First-principles data

aminated monoclinic HfO2(001) with surface densities of 3.8 bridging NH2/nm² and 3.8 bridging OH/nm², band of the antisymmetric N-H stretch of weakly hydrogen-bonded NH2 bonded to two Hf (2 modes per cell) at the reacting site after the step N-H* + HfCl4 → N-HfCl3* + HCl, 1.1 nm² surface cell by PBEsol (remark: not checked against measurements; the product may have lower forms; rough, from few k-points) => IR intensity per cell summed over both in-plane directions 93 km/mol
F/Ru(10-10) with 1.1 F atoms nm⁻² adsorbed on the originally clean surface, reaction 1/2 F2(g) → F(surface), 0.92 nm² supercell by r²SCAN+rVV10 (remark: this method missed its lab check; r2SCAN+rVV10's magnetism here may be an artefact) => mean energy of reaction for building up this coverage from zero -3.56 eV
bare rutile TiO2(110), ordered monolayer of the amine C12H27N (R-NH2 → RNH2*, R = dodecyl), 3.49 molecules per nm², 2 per cell by r²SCAN+rVV10 on rev-vdW-DF2 geometries (remark: this kind of calculation missed its lab check; sensitive to the slab's thickness; such changes were mostly too negative) => coating-induced work function change Δφ from the vacuum level shift under flat-band conditions -2.17 eV
GaN (space group P63mc), Se substituting for N at a c-type threading screw dislocation (TSD), Burgers vector b = [0001], ξ ∥ [0001], most stable core structure found, defect spacing of 10.4 Å along the dislocation line by HSE06 on r²SCAN geometries (remark: the same calculation in r2SCAN missed its lab check in Si) => defect–dislocation interaction energy, attraction counted as positive, Fermi energy 1.36 eV above the valence band edge 2.20 eV, defect–dislocation interaction energy, attraction counted as positive, Fermi energy 3.07 eV above the valence band edge 3.28 eV
isolated O adatom on the bare InAs(110) surface by PBEsol (remark: not checked against measurements) => energy of adsorption from the free atom (negative for stable adsorption) -4.689 eV
a 3-layer stack of α-In2Se3 (fourfold side down) in AbBcA CaAbC BcCaB stacking, sites lettered from the bottom, anions in capitals by LDA (remark: not checked against measurements) => in-plane lattice parameter a constrained to the monolayer value 3.982 Å
C-type Y2O3, Si_Y center, charge +2, spin 1/2, on the Y site with 6 O at a mean 2.28 Å, about C1 symmetry, nucleus: O with 1 Si at 1.68 Å and 3 Y at 2.48 to 2.78 Å, 2.75 Å from the atom with the most spin by PBEsol on HSE06 geometries => isotropic part of the ¹⁷O hyperfine tensor -5.24 MHz, anisotropic part b of the ¹⁷O hyperfine interaction (A∥ = a_iso + 2b) -14.6 MHz, quadrupolar coupling constant χ of oxygen-17 -3.24 MHz, atomic spin population (Voronoi partitioning) 0.093 electrons
amorphous gallium zinc oxide with an atomic Ga:Zn ratio of 1:5, 12 O atoms (those within 4 Å of the defect) at an O vacancy holding one H (charge +1; as H on metal; the missing O was bonded to 1 Ga and 2 Zn; nearest metals Ga at 1.7 Å, Zn at 1.9 Å, Zn at 2.1 Å, Ga at 3.2 Å and Zn at 3.2 Å) by r²SCAN (remark: not checked against measurements; a learned potential made the glass; without the cell's charged background, about 0.2 eV higher per unit of positive charge) => mean O 1s binding energy shift in the initial-state approximation, relative to the same atoms without the defect 0.15 eV
Sc/Mo co-doped orthorhombic Pbcn HfO2 with 6.25% Sc and 3.12% Mo on the cation sites, 0 GPa, Hf29Sc2MoO64 quasirandom supercell, single configuration by r²SCAN+rVV10 => volume per cation site 36.29 Å3
amorphous In-Ga-Zn oxide (In:Ga:Zn = 5:1:6), O atom (bonded to 3 In and 1 Ga; 3.12 Å from the defect) at interstitial H (charge +1; as a hydroxyl; nearest metals In at 2.6 Å, Zn at 2.7 Å, In at 2.8 Å, In at 2.8 Å and Ga at 2.9 Å) by r²SCAN (remark: such values missed their lab check; a learned potential made the glass) => oxygen-17 quadrupolar coupling C_Q -1.79 MHz, quadrupolar asymmetry 0.85
1,5-cyclooctadiene (cod) adlayer on Rh(100), 1.16 nm² cell, cod: 1,5-cyclooctadiene by rev-vdW-DF2 (remark: a forced packing, past saturation) => φ (coverage 4.3 nm⁻²) 3.92 eV, average QTAIM (Bader) charge per adsorbate at 4.3 nm⁻² -0.18 e
low-quartz SiO2 (0001) surface covered with geminal silanols at 9.7 OH groups per nm², etch step (*O)SiF3 + CH2F2(g) → *OCH2F + SiF4(g) (CH2F2 breaking the last Si-O back bond; once the site has reacted with 1 HF), cell area 1.44 nm² by r²SCAN+rVV10 => calculated thin-slab bandgap (before the etch step, surface states included) 6.26 eV, calculated E_g (thin slab with surface states, after the step, any gaseous product desorbed) 6.29 eV
Ge, S_Ge center, q = +2, defect density 1×10²⁰ cm⁻³, RTA at 300 K, without phonon-carrier scattering by HSE06 (partly with r²SCAN force constants) + T-matrix and Boltzmann transport (remark: the same calculation in r2SCAN missed its lab check on dopants that give free carriers; from a small supercell, whose images affect the defect strongly) => upper cutoff frequency for 50% of the cumulative phonon thermal conductivity 1.2 THz, cutoff phonon mean free path for 50% accumulation of κ_lat 720 nm
c-In2O3, C_O-Sn_In, charge 0, spin 1/2, on the In site with 6 O at a mean 2.18 Å, about C1 symmetry, nucleus: C with 1 Sn at 2.12 Å and 3 In at 2.15 to 2.40 Å, part of the defect and with the most spin by HSE06 => isotropic HFCC for ¹³C 58.2 MHz, ¹³C anisotropic hyperfine parameter b (A∥ = a + 2b) 58.0 MHz, atomic spin population (Voronoi partitioning) 0.714 electrons, spin-up minus spin-down s occupation in the atom's PAW sphere 0.020 electrons, p contribution to the site's PAW-sphere spin magnetisation 0.337 electrons
bond scission SiH2I2* → SiHI2* + H* on Ru/Si-terminated CsCl-structure RuSi(110) bearing 6.2 coadsorbed CO per nm², supercell area of 0.97 nm² by harmonic transition-state theory on r²SCAN+rVV10//rev-vdW-DF2 (remark: the same calculation in rev-vdW-DF2 missed its lab check on clean surfaces' barriers) => log10 of the backward rate constant in site⁻¹ s⁻¹ at 300 °C and unit coverages 3.1, log10 of the reactive sticking coefficient at 300 °C, neglecting site blocking by the layer 0.0
gas-phase oxygen atom transfer (OAT) reaction of Co(CH2CHCH2)(CO)2 with N2O forming CoO(CH2CHCH2)(CO)2 and N2 by r²SCAN-D4//ωB97X-D3(BJ) (remark: the same calculation in ωB97M-V missed its lab check on activation energies; a far lower saddle may exist) => H(TS) − H(separated reactants) at 298 K on the triplet (S = 1) surface 114.5 kJ mol⁻¹
BiSbTe3 (space group P2/m), F on Te's site, an ordered alloy, on the 1e site with 2 Sb + 4 Bi neighbours at a mean 3.23 Å by HSE06 (remark: an unsure finite-size correction; spin-orbit coupling matters here, and is left out; this method missed its lab check) => transition level ε(-/+) measured from the VBM 0.48 eV, transition level ε(-/+) measured down from the CBM 0.15 eV
amorphous 1:4:1 indium-gallium-zinc oxide, H atom (neighbours Ga at 1.63 Å (which has 5 O), Ga at 1.65 Å (5 O); nearest O at 2.34 and 2.41 Å) at interstitial H (charge -1; as H on metal; nearest metals Ga at 1.6 Å, Ga at 1.6 Å, Ga at 2.5 Å, Ga at 3.1 Å and Ga at 3.3 Å) by LAK on r²SCAN geometries (remark: such values missed their lab check, which had only other elements; a learned potential made the glass; usually not the lowest form at this charge; includes a lasting rearrangement of the glass) => ²H C_Q 0.119 MHz, quadrupolar asymmetry 0.10
gaseous As(NEt2)2(OH)⁻, doublet, anion of: bis(diethylamino)(hydroxy)arsine by ωB97X-D3(BJ) (remark: the ion is at best metastable) => vibrational zero-point energy 7.885 eV
gaseous InCl2(NH3), name: amminedichloroindium by binary-encounter-Bethe (BEB) theory on G0W0 levels//ωB97X-D3(BJ) (remark: not checked against measurements) => electron kinetic energy at the ionisation cross-section peak (E_peak) 70 eV
rock-salt-structured CaO with Ca-site Sr substitution (4 in 16 f.u.), one quasi-random cell, stress-free, space group Fmm2 by r²SCAN+rVV10 (remark: not checked against measurements) => average bond length at the Ca sites 2.417 Å, smallest nearest-neighbor distance around Ca 2.331 Å, effective coordination number of Ca 6, maximum Ca displacement from the ideal position 0.04 Å, average bond length at the Sr sites 2.493 Å, smallest nearest-neighbor distance around Sr 2.420 Å
wurtzite AlN (space group P63mc), Si on Al's site next to a vacancy of Al, net spin 2 μB at charge +2 and 3 μB at charge +1, in a metastable form at charge +2 by HSE06 (remark: may be a broken-symmetry spin state; the spin is unsure; the pair isn't bound at some charges) => transition level ε(+/2+) measured from the VBM 0.21 eV, transition level ε(+/2+) measured down from the CBM 5.38 eV
hafnon (HfSiO4), Y_Hf-H_i, charge -1, spin 1/2, about C1 symmetry, nucleus: O with 1 Si at 1.62 Å, 1 Hf at 2.14 Å and 1 Y at 2.25 Å, 1.99 Å from the atom with the most spin by r²SCAN on HSE06 geometries (remark: this charge is never the stable one; in a test radical the isotropic part was over 25% off the all-electron value) => isotropic part of the ¹⁷O hyperfine tensor -59.8 MHz, anisotropic part b of the ¹⁷O hyperfine interaction (A∥ = a_iso + 2b) -12.6 MHz
an N vacancy near the interface of pseudomorphic Al0.5Ga0.5N on GaN(0001), 4.1 Å into the Al0.5Ga0.5N from interface 2, the N face, (000-1), of GaN against Al0.5Ga0.5N, at a site bonded to 2 Al + 2 Ga by HSE06 (remark: one site in one model; shallow levels aren't counted) => stable charge state at the VBM of GaN 3 e, stable charge q at the GaN conduction-band edge Fermi level position 0.00 e